| crystal | symmetry | case | functional | remark | result |
|---|---|---|---|---|---|
| Al3Sc | Pm-3m | free-standing 1.88 nm thick (110) film, 13 atomic layers, both faces Al-terminated, 300 K, current along [001] | r2SCAN | not checked against measurements | Sharvin conductance per unit width 12.3 G₀/nm; Sharvin conductance per unit area 0.509 ×10¹⁵ S/m²; ballistic conductance per unit area normalised by its bulk value 0.876; conductivity relative to bulk at the same constant relaxation time 0.608 |
| TiSi2 | Fddd | free-standing 0.64 nm thick (001) film, with a the shortest axis and c the longest, 3 atomic layers, with 5.1 F atoms/nm² adsorbed in an ordered layer on the top face, 300 K, current along [1-10] | PBEsol on rescaled r2SCAN geometries | not checked against measurements; functionals differ widely on its moments | width-normalized ballistic conductance at ΔE_F = -0.2 eV 2.88 G₀/nm; width-normalized ballistic conductance at ΔE_F = -0.1 eV 3.09 G₀/nm; width-normalized ballistic conductance at ΔE_F = +0.1 eV 3.72 G₀/nm; width-normalized ballistic conductance at ΔE_F = +0.2 eV 4.51 G₀/nm |
| NiSi | Pnma | free-standing 3.07 nm thick (100) film, 48 atomic layers, both faces Si-terminated and cut 0.87 Å above the next Ni layer, 300 K, current along [001] | r2SCAN | not checked against measurements | Sharvin conductance per unit width 15.5 G₀/nm; Sharvin conductance per unit area 0.391 ×10¹⁵ S/m²; ballistic conductance per unit area normalised by its bulk value 0.778; conductivity relative to bulk at the same constant relaxation time 0.536 |
| MoP | P-6m2 | free-standing 4.93 nm thick (0001) film, 31 atomic layers, both faces Mo-terminated, 300 K, current along [11-20] | r2SCAN | not checked against measurements | Sharvin conductance per unit width 36.4 G₀/nm; Sharvin conductance per unit area 0.572 ×10¹⁵ S/m²; ballistic conductance per unit area normalised by its bulk value 0.954; conductivity relative to bulk at the same constant relaxation time 0.779 |
| Pt | Fm-3m | free-standing 0.69 nm thick (110) film, 5 atomic layers, 300 K, current along [1-10] | PBEsol | not checked against measurements | Sharvin conductance per unit width 17.8 G₀/nm; Sharvin conductance per unit area 1.99 ×10¹⁵ S/m²; ballistic conductance per unit area normalised by its bulk value 0.931; conductivity relative to bulk at the same constant relaxation time 0.831 |
| metallic silver | Fm-3m, no. 225 | freestanding (110) thin film (t = 3.05 nm), 21 monolayers, 300 K, transport along [1-10] | PBEsol on rescaled r2SCAN geometries | not checked against measurements | Sharvin conductance per unit width 36.1 G₀/nm; Sharvin conductance per unit area 0.929 ×10¹⁵ S/m²; ballistic conductance per unit area normalised by its bulk value 1.00; conductivity relative to bulk at the same constant relaxation time 0.970 |
| elemental tantalum | Im-3m, no. 229 | freestanding (110) thin film (t = 0.7 nm), thickness: 3 atomic layers, top-side adsorbate: ordered O at 6.5 atoms/nm², temperature: 300 K, transport direction: [1-1-1] | RPBE on rescaled r2SCAN geometries | not checked against measurements | width-normalized ballistic conductance at ΔE_F = -0.2 eV 7.70 G₀/nm; width-normalized ballistic conductance at ΔE_F = -0.1 eV 8.05 G₀/nm; width-normalized ballistic conductance at ΔE_F = +0.1 eV 8.22 G₀/nm; width-normalized ballistic conductance at ΔE_F = +0.2 eV 8.49 G₀/nm |
| CoAl | Pm-3m | free-standing 2.4 nm thick (110) film, 12 atomic layers, 300 K, current along [1-10] | PBEsol | not checked against measurements | Sharvin conductance per unit width 11.4 G₀/nm; Sharvin conductance per unit area 0.370 ×10¹⁵ S/m²; ballistic conductance per unit area normalised by its bulk value 0.849; conductivity relative to bulk at the same constant relaxation time 0.687 |
| NiAl | Pm-3m | free-standing 3.04 nm thick (110) film, 15 atomic layers, 300 K, current along [001] | RPBE on rescaled r2SCAN geometries | not checked against measurements | width-normalized ballistic conductance at ΔE_F = -0.2 eV 37.0 G₀/nm; width-normalized ballistic conductance at ΔE_F = -0.1 eV 36.2 G₀/nm; width-normalized ballistic conductance at ΔE_F = +0.1 eV 35.3 G₀/nm; width-normalized ballistic conductance at ΔE_F = +0.2 eV 34.7 G₀/nm |
| ruthenium monosilicide | Pm-3m, no. 221 | freestanding (100) thin film (t = 1.02 nm), 7 atomic layers, Si-terminated on both sides, T = 300 K, transport along [011] | r2SCAN | not checked against measurements; magnetic here, unlike the bulk, perhaps spuriously; functionals differ widely on its moments | Sharvin conductance per unit width 7.03 G₀/nm; Sharvin conductance per unit area 0.534 ×10¹⁵ S/m²; ballistic conductance per unit area normalised by its bulk value 1.24; conductivity relative to bulk at the same constant relaxation time 0.696; relative contribution of the majority spin channel to the total ballistic conductance 47 % |
| CoSi2 | Fm-3m | free-standing 0.75 nm thick (110) film, 4 atomic layers, 300 K, current along [1-10] | PBEsol on rescaled r2SCAN geometries | not checked against measurements | width-normalized ballistic conductance at ΔE_F = -0.2 eV 6.41 G₀/nm; width-normalized ballistic conductance at ΔE_F = -0.1 eV 6.29 G₀/nm; width-normalized ballistic conductance at ΔE_F = +0.1 eV 7.81 G₀/nm; width-normalized ballistic conductance at ΔE_F = +0.2 eV 7.06 G₀/nm |
| elemental rhodium | Fm-3m, no. 225 | freestanding (111) thin film (t = 2.2 nm), 10 monolayers, 300 K, transport along [10-1] | PBEsol on rescaled r2SCAN geometries | not checked against measurements; functionals differ widely on its moments | width-normalized ballistic conductance at ΔE_F = -0.2 eV 55.0 G₀/nm; width-normalized ballistic conductance at ΔE_F = -0.1 eV 54.5 G₀/nm; width-normalized ballistic conductance at ΔE_F = +0.1 eV 51.6 G₀/nm; width-normalized ballistic conductance at ΔE_F = +0.2 eV 51.8 G₀/nm |
| IrAl | Pm-3m | free-standing 1.06 nm thick (110) film, 5 atomic layers, with 7.9 N atoms/nm² adsorbed in an ordered layer on the top face, 300 K, current along [001] | PBEsol + non-self-consistent spin-orbit coupling on rescaled r2SCAN geometries | not checked against measurements | Sharvin conductance per unit width 9.12 G₀/nm; Sharvin conductance per unit area 0.668 ×10¹⁵ S/m²; ballistic conductance per unit area normalised by its bulk value 2.05; conductivity relative to bulk at the same constant relaxation time 1.90; ballistic conductance relative to the clean film along the same crystal direction 0.896 |
| rhodium aluminide | Pm-3m, no. 221 | freestanding (110) thin film (t = 0.63 nm), thickness: 3 atomic layers, top-side adsorbate: ordered H at 8 atoms/nm², temperature: 300 K, transport direction: [001] | PBEsol on rescaled r2SCAN geometries | not checked against measurements | width-normalized ballistic conductance at ΔE_F = -0.2 eV 6.49 G₀/nm; width-normalized ballistic conductance at ΔE_F = -0.1 eV 6.27 G₀/nm; width-normalized ballistic conductance at ΔE_F = +0.1 eV 6.05 G₀/nm; width-normalized ballistic conductance at ΔE_F = +0.2 eV 5.84 G₀/nm |
| TiSi | Pnma | free-standing 0.65 nm thick (100) film, 8 atomic layers, both faces Ti-terminated and cut 0.86 Å above the next Si layer, 300 K, current along [010] | RPBE on rescaled r2SCAN geometries | not checked against measurements; very sensitive to the Fermi level | Sharvin conductance per unit width 0.982 G₀/nm; Sharvin conductance per unit area 0.116 ×10¹⁵ S/m²; ballistic conductance per unit area normalised by its bulk value 0.459; conductivity relative to bulk at the same constant relaxation time 0.266 |
| gold | Fm-3m, no. 225 | freestanding (110) thin film (t = 1.75 nm), 12 monolayers, 300 K, transport along [1-10] | RPBE on rescaled r2SCAN geometries | not checked against measurements | width-normalized ballistic conductance at ΔE_F = -0.2 eV 19.4 G₀/nm; width-normalized ballistic conductance at ΔE_F = -0.1 eV 19.5 G₀/nm; width-normalized ballistic conductance at ΔE_F = +0.1 eV 20.4 G₀/nm; width-normalized ballistic conductance at ΔE_F = +0.2 eV 20.5 G₀/nm |
| copper | Fm-3m, no. 225 | freestanding (110) thin film (t = 0.88 nm), 7 monolayers, 300 K, transport along [001] | RPBE on rescaled r2SCAN geometries | not checked against measurements | width-normalized ballistic conductance at ΔE_F = -0.2 eV 10.6 G₀/nm; width-normalized ballistic conductance at ΔE_F = -0.1 eV 10.6 G₀/nm; width-normalized ballistic conductance at ΔE_F = +0.1 eV 10.9 G₀/nm; width-normalized ballistic conductance at ΔE_F = +0.2 eV 11.0 G₀/nm |
| molybdenum | Im-3m, no. 229 | freestanding (110) thin film (t = 1.12 nm), 5 monolayers, 300 K, transport along [1-1-1] | PBEsol on rescaled r2SCAN geometries | not checked against measurements | Sharvin conductance per unit width 20.3 G₀/nm; Sharvin conductance per unit area 1.42 ×10¹⁵ S/m²; ballistic conductance per unit area normalised by its bulk value 1.10; conductivity relative to bulk at the same constant relaxation time 0.923 |
| Al | Fm-3m | free-standing 0.8 nm thick (100) film, 4 atomic layers, 300 K, current along [011] | PBEsol on rescaled r2SCAN geometries | not checked against measurements | width-normalized ballistic conductance at ΔE_F = -0.2 eV 15.2 G₀/nm; width-normalized ballistic conductance at ΔE_F = -0.1 eV 15.6 G₀/nm; width-normalized ballistic conductance at ΔE_F = +0.1 eV 16.0 G₀/nm; width-normalized ballistic conductance at ΔE_F = +0.2 eV 16.2 G₀/nm |
| moly disilicide | I4/mmm, no. 139 | freestanding (001) thin film (t = 1.17 nm), 9 atomic layers, Si termination top and bottom, bulk-truncated d_12(Si–Mo) = 1.29 Å, ordered O adatoms (9.7 nm⁻²) on the top face only, 300 K, I ∥ [010] | RPBE on rescaled r2SCAN geometries | not checked against measurements; partly reconstructed from the ideal cut | width-normalized ballistic conductance at ΔE_F = -0.2 eV 4.85 G₀/nm; width-normalized ballistic conductance at ΔE_F = -0.1 eV 3.57 G₀/nm; width-normalized ballistic conductance at ΔE_F = +0.1 eV 4.96 G₀/nm; width-normalized ballistic conductance at ΔE_F = +0.2 eV 5.99 G₀/nm |
| copper dialuminide | I4/mcm, no. 140 | freestanding (110) thin film (t = 1.84 nm), [001] transport at 300 K, 17-atomic-layer slab with two Al-terminated surfaces, each cleaved 1.35 Å above the underlying Al layer, top side carrying an ordered F adlayer of 4.9 × 10¹⁴ atoms/cm² | PBEsol on rescaled r2SCAN geometries | not checked against measurements | width-normalized ballistic conductance at ΔE_F = -0.2 eV 16.0 G₀/nm; width-normalized ballistic conductance at ΔE_F = -0.1 eV 15.7 G₀/nm; width-normalized ballistic conductance at ΔE_F = +0.1 eV 16.1 G₀/nm; width-normalized ballistic conductance at ΔE_F = +0.2 eV 15.5 G₀/nm |
| zirconium(III) nitride | Fm-3m, no. 225 | freestanding (100) thin film (t = 0.46 nm), 2 monolayers, 300 K, transport along [001] | PBEsol on rescaled r2SCAN geometries | not checked against measurements | Sharvin conductance per unit width 7.34 G₀/nm; Sharvin conductance per unit area 1.25 ×10¹⁵ S/m²; ballistic conductance per unit area normalised by its bulk value 1.18; conductivity relative to bulk at the same constant relaxation time 0.920 |
| cobalt metal | P6₃/mmc, no. 194 | freestanding (0001) thin film (t = 1.19 nm), 6 monolayers, 300 K, transport along [11-20] | RPBE on rescaled PBEsol geometries | not checked against measurements; a lower magnetic state may have been missed | width-normalized ballistic conductance at ΔE_F = -0.2 eV 16.5 G₀/nm; width-normalized ballistic conductance at ΔE_F = -0.1 eV 16.0 G₀/nm; width-normalized ballistic conductance at ΔE_F = +0.1 eV 19.1 G₀/nm; width-normalized ballistic conductance at ΔE_F = +0.2 eV 19.7 G₀/nm |
| trimolybdenum silicide | Pm-3n, no. 223 | freestanding (100) thin film (t = 0.43 nm), 3-atomic-layer slab, Mo/Si termination on both surfaces, T = 300 K, transport along the higher-conductivity in-plane <100> direction | r2SCAN | not checked against measurements; magnetic here, unlike the bulk, perhaps spuriously | width-normalized ballistic conductance at ΔE_F = -0.2 eV 5.13 G₀/nm; width-normalized ballistic conductance at ΔE_F = -0.1 eV 5.00 G₀/nm; width-normalized ballistic conductance at ΔE_F = +0.1 eV 5.08 G₀/nm; width-normalized ballistic conductance at ΔE_F = +0.2 eV 5.10 G₀/nm |
| nickel disilicide | Fm-3m, no. 225 | freestanding (110) thin film (t = 0.38 nm), 2 monolayers, 300 K, transport along [001] | RPBE on rescaled r2SCAN geometries | not checked against measurements | Sharvin conductance per unit width 3.26 G₀/nm; Sharvin conductance per unit area 0.652 ×10¹⁵ S/m²; ballistic conductance per unit area normalised by its bulk value 1.15; conductivity relative to bulk at the same constant relaxation time 1.04 |
| tungsten monocarbide | P-6m2, no. 187 | freestanding (11-20) thin film (t = 1.17 nm), 8 monolayers, 300 K, transport along [1-100] | PBEsol on rescaled r2SCAN geometries | not checked against measurements; functionals differ widely on its moments | Sharvin conductance per unit width 4.60 G₀/nm; Sharvin conductance per unit area 0.307 ×10¹⁵ S/m²; ballistic conductance per unit area normalised by its bulk value 1.01; conductivity relative to bulk at the same constant relaxation time 0.641 |
| rhodium monosilicide | Pnma, no. 62 | freestanding (001) thin film (t = 0.64 nm), [010] transport at 300 K, 8 atomic layers, two Si-terminated surfaces with an as-cut outer Si–Rh interlayer distance of 0.93 Å | RPBE on rescaled r2SCAN geometries | not checked against measurements | Sharvin conductance per unit width 4.09 G₀/nm; Sharvin conductance per unit area 0.492 ×10¹⁵ S/m²; ballistic conductance per unit area normalised by its bulk value 1.35; conductivity relative to bulk at the same constant relaxation time 1.46 |
| platinum monosilicide | Pnma, no. 62 | freestanding (100) thin film (t = 0.56 nm), [010] transport at 300 K, 8 atomic layers, two Si-terminated surfaces with an as-cut outer Si–Pt interlayer distance of 0.96 Å | r2SCAN | not checked against measurements | width-normalized ballistic conductance at ΔE_F = -0.2 eV 5.81 G₀/nm; width-normalized ballistic conductance at ΔE_F = -0.1 eV 6.14 G₀/nm; width-normalized ballistic conductance at ΔE_F = +0.1 eV 4.61 G₀/nm; width-normalized ballistic conductance at ΔE_F = +0.2 eV 4.44 G₀/nm |
| iridium | Fm-3m, no. 225 | freestanding (110) thin film (t = 0.95 nm), 7 monolayers, 300 K, transport along [001] | PBEsol + non-self-consistent spin-orbit coupling on rescaled r2SCAN geometries | not checked against measurements | Sharvin conductance per unit width 14.3 G₀/nm; Sharvin conductance per unit area 1.17 ×10¹⁵ S/m²; ballistic conductance per unit area normalised by its bulk value 0.601; conductivity relative to bulk at the same constant relaxation time 0.262 |
| ruthenium monoaluminide | Pm-3m, no. 221 | freestanding (110) thin film (t = 2.95 nm), thickness: 14 atomic layers, top-side adsorbate: ordered O at 7.9 atoms/nm², temperature: 300 K, transport direction: [1-10] | r2SCAN | not checked against measurements; magnetic here, unlike the bulk, perhaps spuriously; functionals differ widely on its moments | width-normalized ballistic conductance at ΔE_F = -0.2 eV 35.4 G₀/nm; width-normalized ballistic conductance at ΔE_F = -0.1 eV 33.5 G₀/nm; width-normalized ballistic conductance at ΔE_F = +0.1 eV 29.4 G₀/nm; width-normalized ballistic conductance at ΔE_F = +0.2 eV 26.1 G₀/nm |
| cobalt monosilicide | P2₁3, no. 198 | freestanding (100) thin film (t = 1.1 nm), 20-atomic-layer slab, Co/Si termination on both sides, each cleaved 1.32 Å above the next Co/Si layer, in-plane current along the less conductive <100> direction at 300 K | r2SCAN | not checked against measurements; magnetic here, unlike the bulk, perhaps spuriously; functionals differ widely on its moments | width-normalized ballistic conductance at ΔE_F = -0.2 eV 3.67 G₀/nm; width-normalized ballistic conductance at ΔE_F = -0.1 eV 2.43 G₀/nm; width-normalized ballistic conductance at ΔE_F = +0.1 eV 1.72 G₀/nm; width-normalized ballistic conductance at ΔE_F = +0.2 eV 1.99 G₀/nm |
| osmium | P6₃/mmc, no. 194 | freestanding (11-20) thin film (t = 0.41 nm), 3 monolayers, 300 K, transport along [1-100] | r2SCAN | not checked against measurements; magnetic here, unlike the bulk, perhaps spuriously; functionals differ widely on its moments; another spin state competes | width-normalized ballistic conductance at ΔE_F = -0.2 eV 3.78 G₀/nm; width-normalized ballistic conductance at ΔE_F = -0.1 eV 3.26 G₀/nm; width-normalized ballistic conductance at ΔE_F = +0.1 eV 3.53 G₀/nm; width-normalized ballistic conductance at ΔE_F = +0.2 eV 4.63 G₀/nm |